Simulation summary

With DFT (PBEsol), we obtain for Zr5VC6 (C2/m) (-2.25% biaxial strain in the (001) plane) a volume per atom of 12 A^3/atom.

Calculations on tetragonal ZnSc2 (I4/mmm) with DFT (PBEsol) yield a DOS within ~0.2 eV of E_F of 1.412 states/eV per atom and a mean Fermi speed of 1.845 10⁵ m/s.